Simulation summary

We ran r²SCAN on a pair made of tellurium substituting for arsenic and interstitial hydrogen in gallium monoarsenide (GaAs) (charge 0, C3v symmetry, local vibrational mode: the highest of 2, mainly a stretch of Ga-H) (remark: the neighbours' giving way would lower it by roughly 1%) and found that its anharmonic fundamental frequency in the independent-mode approximation is 1643 cm⁻¹, its first-overtone band position including anharmonicity is 3226 cm⁻¹, its anharmonically corrected fundamental band position after H-to-D exchange is 1180 cm⁻¹, its anharmonic H/D frequency ratio is 1.392 and its relative anharmonic shift from the harmonic wavenumber is -3.6 %. We ran r²SCAN on a pair made of arsenic on the boron site and interstitial hydrogen in c-boron monoarsenide (charge -1, C3v symmetry, local vibrational mode: the highest of 2, mainly a stretch of As-H) (remark: the neighbours' giving way would lower it by roughly 2%) and found that its anharmonic fundamental frequency in the independent-mode approximation is 1785 cm⁻¹, its first-overtone band position including anharmonicity is 3506 cm⁻¹, its anharmonically corrected fundamental band position after H-to-D exchange is 1281 cm⁻¹, its anharmonic H/D frequency ratio is 1.393 and its relative anharmonic shift from the harmonic wavenumber is -3.8 %.